Task: estimate the r²SCANh result for Be4In5Ir3S16 (beryllium indium iridium sulfide) (space group #14).
Answer: magnetic moment 0.00 μB/atom

Task: estimate the DFT (PBEsol) result for Cu2VO3(PO4) (space group Cm).
Answer: magnetic moment 0.00 μB/atom

Task: estimate the r2SCAN meta-GGA result for CaCdCr4Te8 (calcium cadmium chromium telluride) (space group #216).
Answer: magnetic moment 0.86 μB/atom

Task: estimate the r²SCANh result for CaCdB2O5 (space group #1).
Answer: magnetic moment 0.00 μB/atom